First-principles data

rev-vdW-DF2 gives the transition-state structure for F diffusing into TaSi2(10-12) (Si termination) (fluorine coverage 1.0 nm⁻², connecting the most favorable sites at most 2.15 Å and 2.15–4.3 Å beneath the surface) (remark: the saddle leads to a state with a displaced host atom) a vibrational frequency of F in the fixed host (lower of two modes across the path) of 311 cm⁻¹ and a vibrational frequency of F in the fixed host (higher of two modes across the path) of 498 cm⁻¹.